DFT results

N-vacancy defect near the interface of pseudomorphically strained Al0.25Ga0.75N on GaN(0001), 6.0 Å into the Al0.25Ga0.75N from interface 1, the Ga face, (0001), of GaN against Al0.25Ga0.75N, at a site bonded to 1 Al + 3 Ga; TASK (remark: one site in one model; a metastable level in HSE06; the same calculation in HSE06 missed its lab check); Fermi level position above the GaN VBM where the stable charge state changes between +3 and +2 0.34 eV; Fermi level position above the GaN VBM where the stable charge state changes between +2 and +1 0.00 eV
Ga vacancy near the interface of Al2O3 on GaN(0001), 0.8 Å into the GaN from interface 1, the Ga face, (0001), of GaN against Al2O3, at a site bonded to 3 N + 1 O; HISS (remark: one site in one model; a metastable level in HSE06; the defect moves or rebonds away from this site; includes a wider rearrangement of the stack; not converged with the cell's size; the same calculation in HSE06 missed its lab check); Fermi level position above the GaN VBM where the stable charge state changes between +2 and +1 2.17 eV; Fermi level position above the GaN VBM where the stable charge state changes between +2 and -1 1.97 eV
N vacancy near the interface of a Si3N4 layer on the polar faces of GaN, 3.7 Å into the amorphous Si3N4 from interface 1, the Ga face, (0001), of GaN against Si3N4, at a site bonded to 3 Si; HSE (remark: one site in one model; the defect moves or rebonds away from this site; includes a wider rearrangement of the stack; this method missed its lab check); Fermi level position above the GaN VBM where the stable charge state changes between +1 and -1 2.46 eV; energy from the +1/-1 defect transition level up to the GaN CBM 0.75 eV; ε(+1/-1) − E_VBM, a-Si3N4 2.04 eV; depth of the (+1/-1) defect level below the conduction band edge of amorphous Si3N4 2.40 eV
unsaturated bond on a Ga atom bonded to three N atoms, close to the interface of SiO2 on the polar faces of GaN, 0.6 Å into the GaN from interface 1, the Ga face, (0001), of GaN against SiO2; HSE (remark: one site in one model; this method failed its lab check on Si and SiC); Fermi level position above the GaN VBM where the stable charge state changes between +1 and 0 2.93 eV; energy from the +1/0 defect transition level up to the GaN CBM 0.28 eV; ε(+1/0) − E_VBM, a-SiO2 3.96 eV; depth of the (+1/0) defect level below the conduction band edge of amorphous SiO2 3.51 eV
N dangling bond (backed by three Ga) with O in place of the N near the interface of Al2SiO5 on GaN(0001), 1.2 Å into the GaN from interface 2, the N face, (000-1), of GaN against Al2SiO5; HISS (remark: one site in one model; the same calculation in HSE06 missed its lab check); Fermi level position above the GaN VBM where the stable charge state changes between +2 and +1 0.44 eV; Fermi level position above the GaN VBM where the stable charge state changes between +1 and 0 1.37 eV